With r2SCAN linear response, Monte Carlo, we obtain for RbLuMnSe3 [Cmcm] a T_N (linear response) of 120 K. Calculations on MnK2Br6 [#87] with r2SCAN+rVV10 yield a heat of formation of -1.4 eV atom⁻¹. With r2SCANh, we obtain for Cu4B12S7 [#210] a theoretical VBM–CBM gap of 1.2 eV. With DFT-r2SCAN, we obtain for PdTl2Se2 [#71] a mass density of 8.38 g/cm³, an energy relative to the most stable decomposition products of 13 meV/atom and a cohesive energy of the solid of 3.10 eV atom⁻¹. Calculations on Cu4Mn5F18 [P1] with DFT-r2SCAN yield a mass density of 4.45 g/cm³, an energy relative to the most stable decomposition products of 28 meV/atom and a cohesive energy of the solid of 4.17 eV atom⁻¹. Calculations on Mn2CaC2 [#139] with DFT-r2SCAN yield a volume per atom of 12 Å³/atom. With the learned potential PET-MAD, at its own relaxed structure and not DFT's, we obtain for AlLa2KO5 [#140] a MLIP-relaxed volume of 14.66 Å³/atom, a formation energy (MLIP relaxation, no DFT) of -3.254 eV atom⁻¹ and a ΔE_hull from MLFF-only structural relaxation of 50 meV/atom. Calculations on lithium triborate [#4] with r2SCAN+rVV10 yield a magnetization M of 0.0 μ_B/atom. Calculations on iron(III) chloride [#70] with r2SCAN+U+rVV10 yield a theoretical minimum direct band gap of 2.04 eV. With DFT-r2SCAN, we obtain for C14 ZrAl2 [P63/mmc] a magnetization M of 0.0 μ_B/atom. With time-dependent r2SCAN, we obtain for beryllium phosphide [#142] an energy of the dominant peak in the electron energy-loss spectrum from time-dependent DFT of 19.2 eV. Calculations on Pt2TlS3 [#164] with DFT-HSE06 yield a theoretical minimum direct band gap of 1.34 eV. With r2SCANh, we obtain for (H3O)KSO4 [P21/c] a magnetization M of 0.0 μ_B/atom. With DFT-r2SCAN, we obtain for Pt4CaB4 [#86] a magnetization M of 0.0 μ_B/atom. Calculations on Sc2La2SrO7 [#139] with DFT-PBE yield a mass density of 5.43 g/cm³, an energy relative to the most stable decomposition products of 41 meV/atom and a cohesive energy of the solid of 6.69 eV atom⁻¹. With DFT-r2SCAN, we obtain for Be3LiO2F3 [#119] a magnetization M of 0.0 μ_B/atom.